Simulation summary

FeNiB2 (space group Amm2) / PET-OMat-S (machine-learned potential) / volume: 7.9 Å³/atom
CoBrCl, nanosheet, biaxial in-plane strain ε = +0.5% / MACE-MPA-0 (machine-learned potential) (remark: without LO-TO splitting) / top optical phonon: 197 cm-1
SnAl7 (space group P4/mmm) / GGA-PBEsol / volume: 17.6 Å³/atom
MoVTe2Se2 (space group P3m1) / GGA-PBEsol / density of states within about 0.2 eV of the Fermi level: 0.299 states/eV per atom / spin polarisation near the Fermi level: -31.30 % / largest spin moment on one atom: 0.686 μB
MoSSe (space group P3m1) / HSE06@PBE / computed smallest direct gap: 1.643 eV
AgBeAs (space group P63/mmc) / revPBE / energy of formation: 0.08 eV/atom
MoZrV2Si4 (space group Pmm2) / PET-OMat-S (machine-learned potential) / lowest optical phonon at the zone centre (negative if imaginary): 69.90 cm⁻¹
Co4HfZrSi4 (space group Cmmm) / PET-OMat-S (machine-learned potential) / volume: 13.5 Å³/atom